Calculations on Pu₂HBr₃ in C2/m with r2SCAN+U yield a nearest neighbours (Pu–H) of 2.44 Å and a nearest neighbours (Pu–Br) of 2.97 Å.